We ran r²SCAN+rVV10 on the reaction GeH3SiH3(g) + H* → GeH3* + SiH4(g) (exchange with a surface group; the molecule's Ge atom gives one of its own H atoms to the leaving group, and takes the surface's) at a surface Ge atom on Ge(111)-H surface (1.25 nm² surface cell) and found that its lower bound on the transition state's imaginary frequency is 591 cm-1.